Calculated properties

1. Bi2WO6 [Aea2], uniaxially strained by -1.5% along [010]: r2SCAN+SOC E_strained − E_unstrained 0.775 meV atom⁻¹, σ_uniaxial (tensile > 0) -1.197 GPa